PBEsol run on epsilon-Fe3N finished: softest optical mode frequency at q = 0 (negative if unstable) = 137.6 cm-1
HSE06 run on Rb2TlI3 (space group Immm), under biaxial strain of -1.5% in the (001) plane (remark: without LO-TO splitting) finished: ω_max(Γ) = 89 cm-1
r²SCAN run on RbLiH2Cl4 (space group I422) (remark: without LO-TO splitting) finished: ω_max(Γ) = 878 cm-1
PET-OMAD-S (machine-learned potential) run on HfTiZnGa (space group I-4m2) (remark: without LO-TO splitting) finished: ω_max(Γ) = 239 cm-1
MACE-MPA-0+D3(BJ) (machine-learned potential) run on CdHgZn5S7 (space group R3m) finished: bulk modulus = 71 GPa
r²SCAN run on RbAgAsCl6 (space group C2) (remark: without LO-TO splitting) finished: ω_max(Γ) = 300 cm-1
PBEsol run on Pd2AgSn (space group P4/mmm) finished: density of states within about 0.2 eV of the Fermi energy = 0.437 states/eV per atom, C11 = 145.9 GPa, C12 = 152.0 GPa, C13 = 131.0 GPa, C33 = 180.4 GPa, C44 = 43.96 GPa
PBEsol run on MgBeGe2P4 (space group I-4) finished: cell volume per atom = 19.5 A^3/atom
TM run on Ti4PtZn (space group Cmmm) finished: density of states within about 0.2 eV of the Fermi energy = 0.868 states/eV per atom
LDA run on GaAl2N2P (space group P3m1) (remark: doubtful: it includes the strain energy of another functional's geometry) finished: formation energy from the elements = -0.75 eV atom⁻¹
r2SCAN+D3(BJ)-ATM run on YZr5Al4 (space group P4/mmm) finished: formation energy from the elements = -0.35 eV atom⁻¹
PET-OMAD-S (machine-learned potential) run on ZrMgSi (space group P-6m2) (remark: doubtful: it relaxed to a cell whose proportions differ from the given one's by over 8%) finished: cell volume per atom = 17.9 A^3/atom
vdW-DF3-opt1 run on Cd5ZnS4Te2 (space group P3m1) finished: cell volume per atom = 26.8 A^3/atom
PBEsol run on Ba2La2O5 (space group C2/m) finished: formation energy from the elements = -3.07 eV atom⁻¹
r²SCAN run on Li2PtSn (space group F-43m) finished: crystal density = 8.684 g/cm³, nearest-neighbor distance averaged over all atoms = 2.730 Å, length of lattice vector a = 6.305 Å, ⟨d_NN⟩ (Pt site, 8-fold coordination) = 2.730 Å
rVV10 run on HfZrNbTe6 (space group P3m1), under biaxial strain of -1.6% in the (0001) plane finished: softest optical mode frequency at q = 0 (negative if unstable) = 19.95 cm-1
SevenNet-l3i5 (machine-learned potential) run on open-framework Si (Si24), uniaxial strain ε = -1.6% along [010] finished: E(ε) − E(0) = 2.151 meV/atom, axial stress under uniaxial loading (tensile positive) = -1.945 GPa
SevenNet-0 (machine-learned potential) run on NaAgPtCl6 (space group P312) finished: cell volume per atom = 25.4 A^3/atom
LDA run on YCu2GeAs (space group I4mm), in the unit cell of YRu2GeAs (remark: doubtful) finished: density of states within about 0.2 eV of the Fermi energy = 0.447 states/eV per atom
PBEsol run on ScCuOS (space group R-3m) finished: C13 = 94.74 GPa, C33 = 220.1 GPa, C44 = 72.32 GPa, Voigt-Reuss-Hill Poisson ratio ν_VRH = 0.314, polycrystalline longitudinal sound velocity = 6.619 km s⁻¹, v_t (polycrystal) = 3.449 km s⁻¹
r²SCAN run on NaSrZnBi (space group F-43m) finished: crystal density = 5.381 g/cm³, nearest-neighbor distance averaged over all atoms = 3.379 Å, length of lattice vector a = 7.804 Å, ⟨d_NN⟩ (Zn site, 8-fold coordination) = 3.379 Å
MS1 run on Sc2Te2Se (space group Cc) finished: cell volume per atom = 28.9 A^3/atom
vdW-DF run on Na2LaTlI6 (space group R3), at 1 gigapascals finished: cell volume per atom = 43.3 A^3/atom
PET-OMat-S (machine-learned potential) run on BaCa3Zn2 (space group P4mm), on the lattice of BaSr3Zn2 finished: softest optical mode frequency at q = 0 (negative if unstable) = 31.60 cm-1